First-principles data

Sn12Au11PtSb12 in R3 by HSE06 => density of states within about 0.4 eV of the Fermi energy 0.412 states/eV per atom
RhLiNa2H6 in Fm-3m by PBEsol => bulk modulus B_0 43 GPa
Ru2InPb3 in Fmmm by GAM => density of states within about 0.4 eV of the Fermi energy 0.913 states/eV per atom
Sn3Si5C3Ge5 in Pm, Sb substituting for Ge (site 1 of 5), 1 in 10 by r2SCAN+SOC => density of states within about 0.4 eV of the Fermi energy 0.129 states/eV per atom